CaNi5Si2 in Immm was studied in r2SCAN meta-GGA, where its plasma frequency equals 3.83 eV, its rms band velocity at the Fermi level equals 3.77 ×10⁵ m/s, its λ × ρ0 equals 13.9 ×10⁻¹⁶ Ω m², its plasma frequency along the direction where it is lowest equals 2.87 eV, its maximum plasma energy ħω_p equals 5.03 eV and its ρ0λ along the best axis equals 8.23 ×10⁻¹⁶ Ω m².